Calculated properties

CdCsF2I (Pmmm, #47), +1% isotropic strain within the (001) plane
functional: PBE
longest F–neighbour distance in the first coordination sphere: 2.317 Å
lattice strain perpendicular to the (001) planes: -0.859 %

CuNa2F4 (P2_1/c, #14), +1.5% isotropic strain within the (100) plane
functional: PBEsol
longest F–neighbour distance in the first coordination sphere: 1.924 Å
lattice strain perpendicular to the (100) planes: -1.229 %

InOF (Fddd), +1.5% biaxial strain in the (010) plane
functional: PBE
longest F–neighbour distance in the first coordination sphere: 2.153 Å
lattice strain perpendicular to the (010) planes: -1.489 %

Cd3F2Br2Cl2 (Fmmm, #69), uniaxial [010] strain of +2%
functional: PBEsol
longest F–neighbour distance in the first coordination sphere: 2.114 Å
average lateral strain: -0.462 %

HfNF (P-1, #2), -1% isotropic strain within the (001) plane
functional: PBE
longest F–neighbour distance in the first coordination sphere: 2.499 Å
lattice strain perpendicular to the (001) planes: 0.645 %

Re2N3F3 (C2), -0.75% uniaxial strain along [001]
functional: PBEsol
longest F–neighbour distance in the first coordination sphere: 2.069 Å
average lateral strain: 0.209 %

CoNaF4 (Cmmm, #65), -1.5% isotropic strain within the (001) plane
functional: PBEsol
longest F–neighbour distance in the first coordination sphere: 2.009 Å
lattice strain perpendicular to the (001) planes: 0.854 %

CoMg3F8 (Cmmm, #65)
functional: PBEsol
longest F–neighbour distance in the first coordination sphere: 2.044 Å

VOF3 (Pnc2, #30), -1.5% isotropic strain within the (100) plane
functional: PBE+D3(BJ)
longest F–neighbour distance in the first coordination sphere: 1.913 Å
lattice strain perpendicular to the (100) planes: 0.249 %

CrF2 (P2_1/c, #14), -1.2% isotropic strain within the (100) plane
functional: PBE+D3(BJ)
longest F–neighbour distance in the first coordination sphere: 1.984 Å
lattice strain perpendicular to the (100) planes: 1.811 %

CuAgF4 (P2_1/c, #14), under +3.6% shear between [001] and [010]
functional: PBE+D3(BJ)
remark: doubtful
longest F–neighbour distance in the first coordination sphere: 1.869 Å

alpha-PbF2 (Pnma), +3.6% biaxial strain in the (001) plane
functional: PBEsol
remark: doubtful
longest F–neighbour distance in the first coordination sphere: 2.642 Å